First-principles data

1. strontium gallium thorium oxide SrGa2ThO6 [#146]: r2SCAN ρ 7.89 g/cm3, E_compound − E_competing phases 105 meV atom⁻¹, cohesive energy 5.92 eV per atom
2. Sr6N2Te3 [#139]: r2SCAN ρ 4.56 g/cm3, cohesive energy 3.90 eV per atom
3. intermetallic Zr2NbMoHg [#107]: r2SCAN+rVV10 ρ 9.69 g/cm3, cohesive energy 5.25 eV per atom, DOS(E_F) 0.897 per eV per atom
4. cesium cadmium antimonide CsCdSb [#194]: r2SCAN+rVV10 ρ 5.12 g/cm3, cohesive energy 2.15 eV per atom
5. NaCl-type YTe: r2SCAN ρ 6.14 g/cm3, E_compound − E_competing phases 36 meV atom⁻¹, cohesive energy 4.71 eV per atom, DOS(E_F) 0.57 per eV per atom
6. ordered Mg0.25Hg0.25Cd0.5 [#139]: r2SCAN ρ 8.69 g/cm3, cohesive energy 1.14 eV per atom, DOS(E_F) 0.319 per eV per atom
7. elpasolite Cs2LiLaCl6: r2SCAN+rVV10 ρ 3.47 g/cm3, E_compound − E_competing phases 14 meV atom⁻¹, cohesive energy 4.06 eV per atom; vs measured: Cs2LiLaCl6 (elpasolite, Fm-3m): density 3.3 g/cm³ (single crystal, Ce-doped)
8. barium palladium hydride BaPdH2 [#123]: r2SCAN ρ 6.63 g/cm3, E_compound − E_competing phases 42 meV atom⁻¹, cohesive energy 3.26 eV per atom, DOS(E_F) 0.21 per eV per atom
9. ZrBeSiAs [P4/nmm]: r2SCAN ρ 5.39 g/cm3, E_compound − E_competing phases 205 meV atom⁻¹, cohesive energy 4.77 eV per atom, DOS(E_F) 0.35 per eV per atom
10. lanthanum rhenium silicide LaReSi [#129]: PBEsol ρ 9.41 g/cm3, DOS(E_F) 0.78 per eV per atom
11. Ba3H2TeI2 [#107]: r2SCAN ρ 4.71 g/cm3, E_compound − E_competing phases 68 meV atom⁻¹, cohesive energy 3.49 eV per atom
12. Y2BeN2S [#166]: r2SCAN ρ 4.02 g/cm3, cohesive energy 5.93 eV per atom
13. KGeBrCl2 [Pna21]: r2SCAN ρ 2.88 g/cm3, cohesive energy 3.09 eV per atom
14. intermetallic ThMn2Ga3 [#191]: r2SCAN ρ 8.64 g/cm3, cohesive energy 3.90 eV per atom, DOS(E_F) 0.533 per eV per atom
15. ordered In0.5Ga0.5S [#2]: r2SCAN+rVV10 ρ 4.63 g/cm3, cohesive energy 3.65 eV per atom
16. SbF3 [Pnma]: r2SCAN+D3 ρ 4.75 g/cm3, E_compound − E_competing phases 6 meV atom⁻¹; vs measured: SbF3 (orthorhombic, Ama2): density 4.38 g/cm³ (298 K)